Calculated properties

Al3In2Ga3N8 (space group P-4) by MACE-MPA-0 (machine-learned potential) -> transverse speed of sound in a polycrystal 4.158 km/s, elastic Debye temperature 598.4 K
Zn2SeTe (space group P3m1) by PET-MAD-S 1.6 (machine-learned potential) -> shear modulus (Hill average) 26.11 GPa, Young's modulus (Hill average) 67.22 GPa, elastic constant C11 88.49 GPa, elastic constant C12 36.51 GPa, elastic constant C13 29.27 GPa, elastic constant C33 107.0 GPa